Crystal & Space group & Case & Functional & Result & measured \\
\hline
Br$_2$F$_2$Rb$_2$Sn & Pnma, orthorhombic & - & r2SCAN+rVV10 & volume per atom 28.9 Å³ per atom & - \\
As$_2$KLa$_2$O$_5$Ru$_2$Sc$_2$ & I4/mmm, tetragonal & - & r2SCAN & theoretical density 6.17 g/cm³; decomposition energy (negative if stable) -15 meV/atom; cohesive energy per atom 6.12 eV per atom; D(E$_F$) 0.12 per eV per atom & - \\
barium scandium oxide (Ba$_3$Sc$_2$O$_6$) & I4/mmm, tetragonal & (001)-oriented surface & r2SCAN & surface energy per unit area 0.56 J m-2 & - \\
lithium aluminum hydride (LiAl$_3$H) & P4/nmm, tetragonal & - & r2SCAN & square root of the Fermi-surface average of v_F² 12.07 10⁵ m/s; unscreened plasma frequency along a 9.92 eV; intraband plasma frequency for b-axis polarisation 9.92 eV; ω$_p$ (E ∥ c) 2.07 eV & - \\
protactinium telluride (PaTe$_5$) & Cmcm, orthorhombic & - & rev-vdW-DF2 & volume per atom 36.2 Å³ per atom & - \\
strontium aluminum germanide (Sr$_3$Al$_2$Ge$_2$) & Immm, orthorhombic & - & r2SCAN & bulk modulus B$_0$ 44 GPa & - \\
Ag$_6$As$_{12}$PdSi$_6$Sn$_4$ & I$\bar{4}$3m, cubic & - & r2SCAN & theoretical density 5.74 g/cm³; decomposition energy (negative if stable) 77 meV/atom; cohesive energy per atom 3.37 eV per atom & - \\
C$_3$GeMo$_2$Zr$_2$ & P6$_3$/mmc, hexagonal & - & r2SCAN & volume per atom 13.0 Å³ per atom & - \\
As$_3$Ga$_4$Ge & P$\bar{4}$3m, cubic & - & r2SCAN & theoretical density 5.22 g/cm³; decomposition energy (negative if stable) 67 meV/atom; cohesive energy per atom 3.25 eV per atom; D(E$_F$) 0.40 per eV per atom & - \\
NiSi2 & Fm-3m & - & r2SCAN & square root of the Fermi-surface average of v_F² 7.34 10⁵ m/s; unscreened plasma frequency along a 5.46 eV; intraband plasma frequency for b-axis polarisation 5.46 eV; ω$_p$ (E ∥ c) 5.46 eV & - \\
BCuPt$_3$S$_5$(010) surface & P222$_1$, orthorhombic & - & r2SCAN & surface energy per unit area 0.69 J m-2 & - \\
lead tin telluride (PbSn$_3$Te$_4$) & Pm$\bar{3}$m, cubic & (310)-oriented surface & r2SCAN+rVV10 & surface energy per unit area 0.37 J m-2 & - \\
GeO$_4$Si & Cmmm, orthorhombic & temperature: 300, grain: 20 & Boltzmann equation in r2SCAN & lattice thermal conductivity (κ$_{xx}$ + κ$_{yy}$ + κ$_{zz}$)/3 at 300 K (r2SCAN, BTE) 52.58 W/m·K; minimum over directions of the lattice thermal conductivity κ$_l$ at 300 K from r2SCAN Boltzmann transport 40.84 W/m·K; κ$_{ph}$ anisotropy ratio (max/min, 300 K, r2SCAN-BTE) 1.68; average phonon linewidth-to-frequency ratio at 300 K from the Boltzmann transport equation with r2SCAN 0.70 %; off-diagonal fraction κ$_{OD}$/κ$_L$ at 300 K (BTE, r2SCAN) 0.70 %; mean phonon thermal conductivity κ$_{ph}$ at 300 K and 20 nm grain size calculated with the r2SCAN functional 15.0 W/m·K & - \\
platinum hafnium oxide (Pt$_2$HfO$_6$) & Pmn2$_1$, orthorhombic & - & r2SCAN, at 300 K with vibrations & r2SCAN volume at 300 K including vibrational effects 11.43 Å³ per atom & - \\
BCuF$_5$ & C2/c, monoclinic & - & r2SCAN+U+rVV10 & lowest optical phonon frequency 21 cm⁻¹ & - \\
Ca$_2$Sn intermetallic & I4/mmm, tetragonal & - & r2SCAN & theoretical density 3.60 g/cm³; decomposition energy (negative if stable) 337 meV/atom; cohesive energy per atom 2.90 eV per atom; D(E$_F$) 0.72 per eV per atom & Ca2Sn (Pnma): density 3.47 g/cm³ (single crystal, 273 K) \\
thallium bismuth telluride (TlBiTe$_2$) & Fd$\bar{3}$m, cubic & - & r2SCAN+rVV10 & ΔE$_f$ -0.34 eV per atom & - \\
magnesium aluminum oxide (Mg$_5$Al$_6$O$_{14}$) & P$\bar{1}$, triclinic & - & r2SCAN & net magnetization 0.00 Bohr magnetons per atom & - \\
lithium aluminum niobium nitride (LiAl$_2$NbN$_4$) & Pmn2$_1$, orthorhombic & - & r2SCAN & ΔE$_f$ -1.30 eV per atom & - \\
SrSn$_2$ intermetallic & P$\bar{3}$m1, trigonal & - & r2SCAN & theoretical density 5.43 g/cm³; decomposition energy (negative if stable) 12 meV/atom; cohesive energy per atom 3.36 eV per atom; D(E$_F$) 0.09 per eV per atom & - \\
cadmium antimonide (CdSb$_2$) & Pna2$_1$, orthorhombic & temperature: 900, bands: hse06, carriers: electrons, doping: 19 & phonons at Γ and the response to a field (r2SCAN) & ε$_{static}$ as supplied to AMSET 13.6; ħω_po 13 meV & - \\
CsSbO3 & R-3 & - & r2SCAN & ΔE$_f$ -1.70 eV per atom & - \\
bismuth nickel oxide (BiNiO$_3$) & P2$_1$/c, monoclinic & - & r2SCAN & volume per atom 12.3 Å³ per atom & - \\
zirconium tantalum nitride (Zr$_7$TaN$_8$) & Fm$\bar{3}$m, cubic & - & r2SCAN & net magnetization 0.00 Bohr magnetons per atom & - \\